{"compound": "tetragonal Cu1 Fe3 Pd4", "space_group": "I4/mmm, #139", "method": "r2SCAN", "reflectance (450 nm) [%]": 60, "reflectance (550 nm) [%]": 61, "reflectance (633 nm) [%]": 62, "reflectance (650 nm) [%]": 62}
{"compound": "Ru2NbSn", "space_group": "I4/mmm", "method": "r2SCAN", "interband ε2 (3 eV)": 34, "interband ε2 (5 eV)": 11}